| Formula | Symmetry | System | Theory | Remark | E_surf [J m-2] |
|---|---|---|---|---|---|
| FeTiSb₄ | No. 97 | (100) surface, 6.6 Å film | WC | doubtful: it includes the strain energy of another functional's geometry | 0.83 |
| AlInCTe | No. 160 | (11-20) surface, 7.7 Å film | PET-MAD-S 1.6 (machine-learned potential) | - | 0.75 |